* MgHf4Zr5 (101) surface (No. 123), 9.3 Å film: GGA-PBEsol calculated band gap 0.00 eV
* SnGe2Te3 (No. 156), neutral missing germanium atom (site 1 of 2), 24-atom cell, from the pure elements: rVV10 (remark: doubtful) formation energy 0.77 eV